{"compound": "reaction of H3PO4 with Si(OH)3–OSi(OH)3 (model compound for SiO2) that cleaves the Si–O linkage in aqueous solution", "system": "cluster-continuum, 1 added explicit waters, etchant at 1 M, addition–elimination via an adduct", "method": "r²SCAN-D4/SMD//B3LYP-D4", "remark": "this method missed its lab check", "ΔGPC relative to isolated reactants (T = 25 °C) [kJ/mol]": 12.6}
{"compound": "aqueous cleavage of the Sn-O bond of Sn(OH)3-OGa(OH)2(H2O) (a cluster model of an oxide of In, Ga, Zn or Sn, such as IGZO or ITO) by H2O2 (keeping its O-O bond)", "system": "3 additional explicit water molecules, 1 M etchant, pathway in which the metal first binds the incoming group", "method": "LC-ωPBE-D3(BJ)/SMD//B3LYP-D4", "remark": "this method missed its lab check; includes the metal's uptake of water; the metal may hold too few waters; forms with a further bridge, which can be much lower, were left out", "ΔGPC relative to isolated reactants (T = 25 °C) [kJ/mol]": -34.2}
{"compound": "the aqueous oxidation of the Ge-Ge bond of GeH(OH)2-GeH3 (a cluster model of germanium) by H2O2 with HF", "system": "3 further explicit waters, etchant at 1 mol/L, its parts already together, multistep oxidation", "method": "r²SCAN-D4/SMD//B3LYP-D4", "remark": "this method missed its lab check", "ΔGPC relative to isolated reactants (T = 25 °C) [kJ/mol]": -364.1}
{"compound": "the aqueous cleavage of the Sn-O bond of Sn(OH)3-OSi(OH)3 (a cluster model of a silicate of Sn) by acid hydrolysis with H3O⁺", "system": "3 further explicit waters, etchant at 1 mol/L, hydrolysis", "method": "PBE0-D3(BJ)/SMD//B3LYP-D4", "remark": "this method missed its lab check; includes the metal's uptake of water; the metal may hold too few waters; forms with a further bridge, which can be much lower, were left out", "ΔGPC relative to isolated reactants (T = 25 °C) [kJ/mol]": -16.8}
{"compound": "Sn(OH)3–OIn(OH)2(H2O) model cluster of an In-, Ga-, Zn- or Sn-containing oxide (e.g. IGZO, ITO) undergoing Sn–O bond cleavage by HF2⁻ in water", "system": "3 additional explicit water molecules, 1 M etchant, pathway in which the metal first binds the incoming group", "method": "r²SCAN-D4/SMD//B3LYP-D4", "remark": "this method missed its lab check; includes the metal's uptake of water; the metal may hold too few waters; forms with a further bridge, which can be much lower, were left out", "ΔGPC relative to isolated reactants (T = 25 °C) [kJ/mol]": -131.7}
{"compound": "Si-Ge bond breaking by F⁻(aq) in SiGe modeled as a Si(OH)2F-GeH3 cluster", "system": "with 3 extra explicit water molecules and 1 M etchant, via an associative route", "method": "r²SCAN-D4/SMD//B3LYP-D4", "remark": "this method missed its lab check", "ΔGPC relative to isolated reactants (T = 25 °C) [kJ/mol]": -93.4}